DFT results

Q: What does HSE06@PBE give for the (010) surface of ordered Cs$_{0.8}$Rb$_{0.2}$F (space group C2/m, #12) (4.3 Å film)?
A: The electron affinity is 0.77 eV.

Task: estimate the r²SCAN result for the (0001) surface of Nb$_{3}$S$_{4}$ (space group P6$_{3}$/m, #176) (8.4 Å film).
Answer: surface energy 1.22 J/m²

Q: What does GGA-PBE give for ordered Sr$_{0.5}$Ca$_{0.5}$IrO$_{3}$ (space group Amm2, #38)?
A: The volume is 12.1 Å³ per atom.

Task: estimate the PET-MAD-S 1.6 (machine-learned potential) result for the (001) surface of bismuth antimonide (BiSb) (space group P2/m, #10) (19.2 Å film).
Answer: surface energy 0.27 J/m²

Q: What does GGA-PBE give for ordered Mg$_{0.5}$Zn$_{0.5}$Sn$_{0.25}$Ge$_{0.75}$O$_{3}$ (space group R3, #146)?
A: The density is 5.549 g/cm³, the mean distance to the nearest neighbour is 1.950 Å, the lattice constant a is 5.108 Å, the lattice constant c is 28.13 Å, the mean distance from Sn to its 6 nearest neighbours is 2.080 Å and the mean distance from Ge to its 6 nearest neighbours is 1.945 Å.

Q: What does r2SCAN+rVV10 give for MoSeTe (space group Cm, #8)?
A: The formation energy is -0.51 eV per atom.

Q: What does r²SCAN give for Ga$_{2}$AlAs$_{2}$Sb (space group P3m1, #156)?
A: The lattice constant a is 4.121 Å, the lattice constant c is 10.12 Å, the density is 4.888 g/cm³, the mean distance to the nearest neighbour is 2.485 Å and the shortest distance between two atoms is 2.447 Å.

Q: What does PET-OMAD-S (machine-learned potential) give for the (10$\bar{1}$0) surface of LaY (space group P6$_{3}$/mmc, #194) (12.7 Å film)?
A: The surface energy is 0.59 J/m².

Task: estimate the rev-vdW-DF2 result for As substituting for Te (next to 3 W) in WTiTe4 (space group P-6m2) (1 in 16).
Answer: density of states within about 0.4 eV of the Fermi level 0.565 states/eV per atom

Task: estimate the r²SCAN result for the (010) surface of Ti$_{3}$Cu$_{2}$Al (space group Pmmn, #59) (4.2 Å film).
Answer: density of states within about 0.2 eV of the Fermi level 0.977 states/eV per atom

Task: estimate the RPBE result for the (110) surface of zinc-blende FeN (space group F-43m) (22.1 Å film) (remark: doubtful: it includes the strain energy of another functional's geometry).
Answer: surface energy 1.63 J/m²

Task: estimate the GGA-PBEsol result for the (11-20) surface of NiFe (space group P-6m2) (4.9 Å film).
Answer: mean distance to the nearest neighbour 2.393 Å, distance between the film's outermost nuclei 3.610 Å and shortest distance between two atoms 2.386 Å

Task: estimate the PET-OMat-S (machine-learned potential) result for a neutral Ti-on-Ta antisite in TaTi3Si4 (space group Pmmm) (32-atom cell, from the pure elements).
Answer: formation energy -0.61 eV

Task: estimate the GGA-PBEsol result for a freestanding sheet of 2H-molybdenum(IV) telluride (space group P6$_{3}$/mmc, #194) (1 layer).
Answer: mean electron effective mass 0.58 electron masses

Q: What does rSCAN give for PbSiGe$_{2}$ (space group P$\bar{4}$m2, #115)?
A: The calculated band gap is 0.00 eV.

Q: What does HSE give for $\mathrm{Ge_{As}}$ in ordered KBeAs$_{0.5}$P$_{0.5}$ (space group P$\bar{6}$m2, #187) (1 in 4)?
A: The calculated widest gap near the Fermi level is 0.852 eV and the calculated gap between filled and empty levels is 0.000 eV.

Task: estimate the GGA-PBEsol result for the (100) surface of ordered Zr$_{0.5}$Ti$_{0.5}$GeSi (space group C2, #5) (10.9 Å film).
Answer: mean distance to the nearest neighbour 2.578 Å, distance between the film's outermost nuclei 8.882 Å and shortest distance between two atoms 2.531 Å

Task: estimate the HSE06@PBE result for the (11-20) surface of GaAl2P3 (space group P3m1) (3.9 Å film).
Answer: calculated smallest direct gap 3.031 eV

Task: estimate the GGA-PBEsol result for the (010) surface of Li2Ga2Se3S (space group Cm) (3.9 Å film).
Answer: ionization potential 6.33 eV

Task: estimate the HSE result for neutral $\mathrm{W_{S}}$ in a sheet of WSSe (36-atom cell) (remark: doubtful).
Answer: calculated widest gap near the Fermi level 1.145 eV

Q: What does GGA-PBE give for the (100) surface of SnSi$_{2}$Ge$_{3}$ (space group I$\bar{4}$m2, #119) (6.1 Å film, hydrogen-capped)?
A: The electron affinity is 3.40 eV.

Q: What does vdW-DF-cx give for P substituting for S in CsCrS2 (space group R-3m) (1 in 14)?
A: The net spin moment of the cell is 20 μB and the largest spin moment on one atom is 3.140 μB.

Task: estimate the TPSS result for $\mathrm{Fe_{Zn}}$ (site 2 of 4) in MgZn$_{2}$O$_{3}$ (space group P3m1, #156) (1 in 12) (remark: doubtful: the moment doesn't fit the electron count, so bands are partly filled on this k-mesh).
Answer: net spin moment of the cell 4.36 μB and largest spin moment on one atom 3.652 μB

Q: What does HSE06@PBE give for the (100) surface of Mg2SnSiN4 (space group I-4) (4.7 Å film)?
A: The electron affinity is 3.51 eV.

Q: What does HSE06@PBE give for SnSi3Ge4 (space group P-4m2)?
A: The calculated widest gap near the Fermi level is 0.789 eV and the calculated gap between filled and empty levels is 0.789 eV.

Task: estimate the GGA-PBEsol result for the (110) surface of chalcopyrite silver selenogallate (6.3 Å film).
Answer: surface energy 0.34 J/m²

Q: What does GGA-PBE give for Nb$_{2}$Cr$_{2}$CN (space group P4mm, #99)?
A: The density of states within about 0.2 eV of the Fermi level is 0.410 states/eV per atom.

Q: What does HSE give for In2GaAs3 (space group I-4m2)?
A: The calculated widest gap near the Fermi level is 0.712 eV and the calculated gap between filled and empty levels is 0.712 eV.

Q: What does GGA-PBE give for sinoite (disilicon dinitride oxide)?
A: The calculated widest gap near the Fermi level is 4.880 eV and the calculated gap between filled and empty levels is 4.880 eV.

Task: estimate the r²SCAN result for a neutral O interstitial in WC-type NbN (space group P-6m2) (36-atom cell, Nb-rich).
Answer: formation energy 0.17 eV

Q: What does GGA-PBE give for neutral $\mathrm{V_{Nb}}$ in ordered LiTa$_{0.5}$Nb$_{0.5}$O$_{3}$ (space group R3, #146) (40-atom cell, from the pure elements)?
A: The formation energy is 16.02 eV.

Task: estimate the GGA-PBEsol result for the (110) surface of YHg (space group Pm$\bar{3}$m, #221) (13.0 Å film) (remark: doubtful).
Answer: density of states within about 0.2 eV of the Fermi level 1.000 states/eV per atom